Simulation summary

With transition-state theory on HSE06-D3(BJ)//r2SCAN+rVV10, we obtain for the reaction SiMe3(OMe) → SiMe3* + OMe* (SiMe3(OMe) = methoxytrimethylsilane) on a-Al2O3 with an OH site density of 7.2 sites/nm² (1.11 nm² surface unit cell, gas-phase pressure of 10 Pa) (remark: r2SCAN+rVV10 missed its lab check on sticking probabilities; one patch of a glass that a learned potential made; the product can fall back, so it assumes a further step that takes 1 s; the product is barely a minimum; the slab has a lower form; with estimated vibrations) a log10 of the net rate per site in s⁻¹, ignoring competing reactions (150 °C) of -14.8, a log10 of the net rate per site in s⁻¹, ignoring competing reactions (250 °C) of -14.9, a log10 of the net rate per site in s⁻¹, ignoring competing reactions (350 °C) of -15.0 and a log10 of the net rate per site in s⁻¹, ignoring competing reactions (450 °C) of -15.0.

With transition-state theory on r2SCAN+rVV10, we obtain for the reaction Hf(NEtMe)4 → Hf(NEtMe)3* + NEtMe* (Hf(NEtMe)4 = tetrakis(ethylmethylamido)hafnium) at a full inhibitor layer of ethanol (bound by EtOH → C2H5O* + ½ H2; 6.7 per nm²), less one molecule per cell, on clean (110) facet of W (1.48 nm² surface unit cell, gas-phase pressure of 10 Pa) (remark: not checked against measurements; a higher saddle may lie on the way; a product has no bond to the surface, and might desorb; from a constrained structure, not a true saddle; the product can fall back, so it assumes a further step that takes 1 s; the reference layer relaxed to a lower form; with estimated vibrations) a log10 of the net rate per site in s⁻¹, ignoring competing reactions (150 °C) of -39.1, a log10 of the net rate per site in s⁻¹, ignoring competing reactions (250 °C) of -33.4 and a log10 of the net rate per site in s⁻¹, ignoring competing reactions (350 °C) of -31.1.